DFT results

At the r2SCAN with independent particles and r2SCAN's gap, where absorption reaches 1 per μm level, BiNa4H (Cmc21) (remark: by direct transitions alone, 0.33 eV above the indirect gap) shows a threshold energy hν for an absorption coefficient of 1 per micron of 1.47 eV.
According to r2SCAN+rVV10 with independent particles and HSE06's gap, where absorption reaches 1 per μm, rhombohedral ScCuO2 (gap: HSE06, wavelength: 589, thickness: 500) (remark: by direct transitions alone, 0.05 eV above the indirect gap) has a threshold energy hν for an absorption coefficient of 1 per micron of 3.64 eV.
At the r2SCAN with independent particles and rev-vdW-DF2's gap, where absorption reaches 1 per μm level, Y2CBr2 (R-3m) (remark: by direct transitions alone, 0.05 eV above the indirect gap) shows a threshold energy hν for an absorption coefficient of 1 per micron of 0.88 eV.
At the r2SCAN with independent particles and r2SCAN's gap, where absorption reaches 1 per μm level, Ca3BiSb (R-3) shows a threshold energy hν for an absorption coefficient of 1 per micron of 1.71 eV.
According to r2SCAN+rVV10 with independent particles and HSE06's gap, where absorption reaches 1 per μm, VCu2KS4 (Ama2) (remark: by direct transitions alone, 0.10 eV above the indirect gap) has a threshold energy hν for an absorption coefficient of 1 per micron of 2.19 eV.
According to r2SCAN+rVV10 with independent particles and r2SCAN+rVV10's gap, where absorption reaches 1 per μm, WNb2SrSe6 (P-62m) (remark: by direct transitions alone, 0.13 eV above the indirect gap) has a threshold energy hν for an absorption coefficient of 1 per micron of 1.31 eV.
At the r2SCAN+rVV10 with independent particles and HSE06's gap, where absorption reaches 1 per μm level, BaKGeP2 (Fmmm) (remark: by direct transitions alone, 0.15 eV above the indirect gap) shows a threshold energy hν for an absorption coefficient of 1 per micron of 1.16 eV.
According to r2SCAN+rVV10 with independent particles and r2SCAN+rVV10's gap, where absorption reaches 1 per μm, Pb5Ba3S8 (R3m) (gap: own, wavelength: 589, thickness: 500) has a threshold energy hν for an absorption coefficient of 1 per micron of 1.86 eV.
According to r2SCAN with independent particles and G0W0's gap, where absorption reaches 1 per μm, La2O2S (Amm2) (remark: by direct transitions alone, 0.58 eV above the indirect gap) has a threshold energy hν for an absorption coefficient of 1 per micron of 4.95 eV.
At the an independent-particle absorption spectrum (r2SCAN+D4, shifted to HSE06's gap) level, Nb2O2Br3Cl (P1) (remark: by direct transitions alone, 0.27 eV above the indirect gap) shows a threshold energy hν for an absorption coefficient of 1 per micron of 2.11 eV.
At the r2SCAN+rVV10 with independent particles and HSE06's gap, where absorption reaches 1 per μm level, ThBaN2 (P63/mmc) (remark: by direct transitions alone, 0.31 eV above the indirect gap) shows a threshold energy hν for an absorption coefficient of 1 per micron of 1.54 eV.
According to r2SCAN+rVV10 with independent particles and HSE06's gap, where absorption reaches 1 per μm, Rb2AgScCl6 (Fm-3m) has a threshold energy hν for an absorption coefficient of 1 per micron of 4.82 eV.